monoclinic HfO2 (P21/c, No. 14), Nb at the Hf position neighboring Si at the Hf position, charge -1, spin 1, about C1 symmetry, nucleus: Hf with 7 O at 2.05 to 2.27 Å, 3.46 Å from the atom with the most spin
functional: HSE06
remark: hardly checked against measurements for such a metal; the isotropic part lacks core polarization
isotropic hyperfine coupling constant of ¹⁷⁷Hf: 5.29 MHz
¹⁷⁷Hf anisotropic hyperfine parameter b (A∥ = a + 2b): -0.15 MHz